Within r2SCAN+U, RbFe(SeO3)(SeO4) (R-3m, rhombohedral) is found to have a Curie–Weiss temperature of -96 K.
Within r2SCAN meta-GGA, La3Pd8Ga3 (C2/m, monoclinic) is found to have a volume-normalised absorption cross-section of a small spherical particle in water over 400–700 nm of 18 μm²/μm³ and a volume-normalised absorption cross-section of a small spherical particle in water over 700–1350 nm of 5.4 μm²/μm³.
Ba2Ca3 (Cmce, orthorhombic) was studied in r2SCAN meta-GGA, where its computed energy band gap equals 0.00 eV.
Pd3Bi2Se2 (I213, cubic) was studied in r2SCAN meta-GGA, where its N(EF) equals 0.25 per eV per atom.